DFT results

Q: What does r2SCAN+rVV10 give for LaRu2Ga2B in P4/mmm?
A: The density is 8.31 g cm⁻³, the energy relative to the most stable decomposition products is -116 meV atom⁻¹, the cohesive energy per atom is 5.68 eV per atom and the density of states at the Fermi energy is 0.24 per eV per atom.

Task: estimate the r2SCAN+rVV10 result for CdThV2O8 in I-4m2.
Answer: density 5.74 g cm⁻³, energy relative to the most stable decomposition products -19 meV atom⁻¹ and cohesive energy per atom 6.20 eV per atom

Task: estimate the r2SCAN+D4 result for beta-HfNBr in R-3m.
Answer: density 8.12 g cm⁻³ and energy relative to the most stable decomposition products -153 meV atom⁻¹

Q: What does DFT (r2SCAN) give for PrPd2Au3 in Imm2?
A: The density is 13.71 g cm⁻³, the energy relative to the most stable decomposition products is -59 meV atom⁻¹ and the density of states at the Fermi energy is 0.19 per eV per atom.

Task: estimate the r2SCAN+rVV10 result for CaSnO3 in Pnma.
Answer: density 5.60 g cm⁻³, energy relative to the most stable decomposition products -31 meV atom⁻¹ and cohesive energy per atom 5.42 eV per atom
Measurements on it find a density of 5.572 g/cm³ (perovskite type, X-ray cell volume).

Task: estimate the DFT (r2SCAN) result for monoclinic Cd3TeO6.
Answer: density 7.42 g cm⁻³, energy relative to the most stable decomposition products 10 meV atom⁻¹ and cohesive energy per atom 3.56 eV per atom

Q: What does DFT (r2SCAN) give for rhombohedral NdOF?
A: The density is 6.65 g cm⁻³ and the energy relative to the most stable decomposition products is -55 meV atom⁻¹.
Experimentally, NdOF (phase not stated) has a density of 6.69 g/cm³.

Q: What does DFT (r2SCAN) give for Y3PdAg2In3 in P-6?
A: The density is 7.60 g cm⁻³, the energy relative to the most stable decomposition products is -11 meV atom⁻¹, the cohesive energy per atom is 3.93 eV per atom and the density of states at the Fermi energy is 0.42 per eV per atom.

Q: What does DFT (r2SCAN) give for AcNiGe2 in Pmmn?
A: The density is 8.60 g cm⁻³, the energy relative to the most stable decomposition products is 30 meV atom⁻¹, the cohesive energy per atom is 4.68 eV per atom and the density of states at the Fermi energy is 0.47 per eV per atom.

Task: estimate the r2SCAN+rVV10 result for LaThNi2 in Pmmn.
Answer: density 9.28 g cm⁻³, energy relative to the most stable decomposition products -15 meV atom⁻¹, cohesive energy per atom 5.46 eV per atom and density of states at the Fermi energy 0.69 per eV per atom

Q: What does r2SCAN+rVV10 give for Suzuki-type Na6MgCl8?
A: The density is 2.19 g cm⁻³, the energy relative to the most stable decomposition products is -1 meV atom⁻¹ and the cohesive energy per atom is 3.44 eV per atom.

Q: What does DFT (PBE) give for LaRh3Si in Pm-3m?
A: The density is 8.49 g cm⁻³, the energy relative to the most stable decomposition products is 179 meV atom⁻¹, the cohesive energy per atom is 5.86 eV per atom and the density of states at the Fermi energy is 0.09 per eV per atom.

Task: estimate the DFT (r2SCAN) result for IrCu7 in Fm-3m.
Answer: density 11.11 g cm⁻³, cohesive energy per atom 4.27 eV per atom and density of states at the Fermi energy 0.432 per eV per atom

Q: What does rev-vdW-DF2 give for LiSnOBr in P21/m?
A: The density is 4.39 g cm⁻³ and the energy relative to the most stable decomposition products is 45 meV atom⁻¹.

Task: estimate the rev-vdW-DF2 result for SnGeS2 in Pmc21.
Answer: density 4.62 g cm⁻³ and energy relative to the most stable decomposition products 22 meV atom⁻¹

Task: estimate the DFT (r2SCAN) result for SnMo6Se8 in R-3.
Answer: density 6.89 g cm⁻³, energy relative to the most stable decomposition products 28 meV atom⁻¹, cohesive energy per atom 4.39 eV per atom and density of states at the Fermi energy 0.45 per eV per atom

Task: estimate the r2SCAN+D4 result for AuSe in C2/m.
Answer: density 8.61 g cm⁻³

Q: What does DFT (PBE) give for SnNbS2 in P63/mmc?
A: The density is 5.34 g cm⁻³, the energy relative to the most stable decomposition products is -5 meV atom⁻¹, the cohesive energy per atom is 4.97 eV per atom and the density of states at the Fermi energy is 0.28 per eV per atom.
When it is measured, the density is 5.51 g/cm³ (X-ray density, X-ray powder diffraction).

Task: estimate the DFT (r2SCAN) result for Gd4Ru3Pd in Im-3m.
Answer: density 10.59 g cm⁻³, energy relative to the most stable decomposition products 34 meV atom⁻¹, cohesive energy per atom 5.27 eV per atom and density of states at the Fermi energy 0.49 per eV per atom

Task: estimate the DFT (r2SCAN) result for Ni3RhSb8 in P2/m.
Answer: density 8.07 g cm⁻³, energy relative to the most stable decomposition products 23 meV atom⁻¹, cohesive energy per atom 3.58 eV per atom and density of states at the Fermi energy 0.36 per eV per atom

Task: estimate the DFT (r2SCAN) result for HfTiZnN in Cmcm.
Answer: density 9.30 g cm⁻³, energy relative to the most stable decomposition products -13 meV atom⁻¹, cohesive energy per atom 5.51 eV per atom and density of states at the Fermi energy 0.44 per eV per atom

Q: What does DFT (r2SCAN) give for MgIr3 in I4/mmm?
A: The density is 17.33 g cm⁻³, the cohesive energy per atom is 5.96 eV per atom and the density of states at the Fermi energy is 0.535 per eV per atom.

Task: estimate the r2SCAN+rVV10 result for CsLuMgSe3 in Cmcm.
Answer: density 5.25 g cm⁻³, energy relative to the most stable decomposition products 11 meV atom⁻¹ and cohesive energy per atom 4.34 eV per atom

Task: estimate the DFT (r2SCAN) result for CaMg2Al20 in Cmcm.
Answer: density 2.55 g cm⁻³, energy relative to the most stable decomposition products 58 meV atom⁻¹, cohesive energy per atom 3.35 eV per atom and density of states at the Fermi energy 0.38 per eV per atom